When Cd5Zn2Se7 (R3m) is calculated with MACE-MPA-0 (machine-learned potential), the bulk modulus is 43 GPa.
When a neutral Se-on-S antisite (site 3 of 3) in MoVS3Se (Pmm2) (24-atom cell, from the pure elements) is calculated with MACE-MPA-0 (machine-learned potential) (remark: doubtful: it includes the strain energy of another functional's geometry), the defect formation enthalpy ΔHf is 0.4 eV.
We ran DFT (r2SCAN) on substitutional O on the B site in CrB-type NiB (8.33% O) and found that its cell parameter a is 3.049 angstrom, its lattice constant b is 7.370 angstrom, its c is 2.879 angstrom, its average bond length at the dopant site (2 nearest neighbors) is 1.524 angstrom and its volume change per atom is 2.386 %.
We ran DSH on Mn substituting for Fe in CaFeSbO5 (C2/c) (1 in 4) and found that its calculated maximum gap around the Fermi energy is 4.753 eV, its calculated HOMO-LUMO gap is 4.753 eV, its total magnetic moment per cell is 1 μ_B and its largest local magnetic moment (spin contribution) is 4.220 μ_B.
We ran DFT (r2SCAN) on SrAuP (Cmc2_1) (remark: without LO-TO splitting) and found that its highest-frequency Γ mode without LO–TO splitting is 312 cm⁻¹.
When a neutral Se-on-S antisite (site 2 of 5) in TiMo3S5Se3 (Cm) (24-atom cell) is calculated with HSE06+D3(BJ), the density of states within about 0.4 eV of the Fermi energy is 0.163 states/eV per atom.
We ran PET-MAD-S 1.6+D3(BJ) (machine-learned potential) on the (010) Y4N2S2Se surface (C2/m) (7.6 Å film) and found that its surface energy per unit area is 1.4 J/m².
We ran MACE-MPA-0 (machine-learned potential) on Ti4Nb3MoFe4 (P2/m) and found that its Hill shear modulus is 44.47 GPa, its Young's modulus (Voigt–Reuss–Hill average) is 122.2 GPa, its highest phonon frequency at q = 0 for the cell used in the calculation is 302.8 cm⁻¹, its Hill-averaged Poisson ratio is 0.374, its polycrystalline longitudinal sound velocity is 5.589 km s⁻¹ and its aggregate shear-wave velocity VS is 2.504 km s⁻¹.